Calculated properties

With rev-vdW-DF2, we obtain for NbF3_ads → NbF2_ads + F_ads on silicon-terminated NbSi2(10-12) (remark: this method missed its lab check; the surface itself rearranges; no saddle, as the path falls straight to the products) an energy of the highest point on the proposed path relative to the adsorbed reactant of 0.08 eV.